Computed values

Crystal; System; Functional; Remark; Adsorption energy (negative if bound) [eV]
HCl adsorbed on α-cristobalite SiO2(101) with 4.9 Si-H per nm²; coverage 0.61 per nm², intact; rev-vdW-DF2//r2SCAN+rVV10; not checked against measurements; -0.23
SnCl4 on F-terminated monoclinic HfO2(-111), 18.3 F per nm²; coverage 0.76 per nm², intact; r2SCAN+rVV10; "not checked against measurements; the surface is metastable, as it has a lower form"; -0.56
PH3 precursor or reactant on a fluorinated α-Al2O3(0001) surface with 15.3 bridging fluorine atoms per nm²; coverage 0.73 per nm², intact; rev-vdW-DF2//r2SCAN+rVV10; not checked against measurements; -0.14
trifluoroacetylacetone (enol) adsorbed on Si(100)-(2×1), with one H on each dimer atom; coverage 0.85 per nm², intact; ωB97M-V//r2SCAN+rVV10; "not checked against measurements; at best metastable, as a reacted form is lower in r2SCAN+rVV10"; -0.46